Calculated properties

Sr on Hf's site next to interstitial Cu in monoclinic HfO2 (space group P21/c) (charge +2, spin 1/2, about C1 symmetry, nucleus: Cu with 4 O at 1.81 to 1.83 Å and 2 Hf at 2.58 to 2.59 Å, part of the defect, 3.7 Å from the atom with the most spin) was studied in DFT-HSE06 (remark: transition-metal guests' couplings missed their lab check), where its Fermi contact contribution to the ⁶³Cu hyperfine coupling equals -0.46 MHz and its anisotropic part (A∥ − A_iso)/2 of the ⁶³Cu hyperfine interaction equals -0.28 MHz.